r2SCAN run on Au2 P2 Th1 (P-3m1) finished: convex hull distance ΔE_hull = 56 meV/atom, atomization energy per atom = 4.66 eV per atom, theoretical density = 10.96 g cm⁻³, formation energy with SOC = -0.747 eV per atom